Computed values

| Compound | System | Theory | Remark | Result |
|---|---|---|---|---|
| slab model of the orthorhombic Pca21 Hf0.5Zr0.5O2 (011) surface (free-standing, 8 cation layers) | c as the polar axis, Hf and Zr alternating plane by plane, 37 Å² slab cell carrying 1 added F⁻ on its positive face and the same number of added H⁺ on its negative face | r²SCAN+rVV10 | not checked against measurements; the bare film is only metastable | energy change from the bare film (per pair of charges put on the faces, taking up HF, negative if favorable) -3.578 eV |
| t-HfO2 (112) slab in vacuum (P42/nmc, 8 cation layers) | orientation given for a 3.6 × 3.6 × 5.2 Å bulk cell, each surface carrying 2 adsorbed H2O per 36 Å² | r²SCAN on r²SCAN+rVV10 geometries | the same calculation in r2SCAN+rVV10 missed its lab check; the bare film is only metastable; it may have no barrier to the lower form; only metastable | energy change from the bare film (per H2O taken up, negative if favorable) -2.016 eV |
| slab model of the orthorhombic Pca21 ZrO2 (101) surface (free-standing, 4 cation layers) | c-axis polarization, 1×2 surface periodicity, positive face gaining and negative face losing 1 O²⁻ per 74 Å² | r²SCAN+rVV10 | not checked against measurements; the bare film is only metastable; it may have no barrier to the lower form; only metastable | energy change from the bare film (per pair of charges put on the faces, negative if favorable) -0.506 eV; change in ionisation energy from the bare film (from the bulk band edge, mean of both faces) 0.53 eV |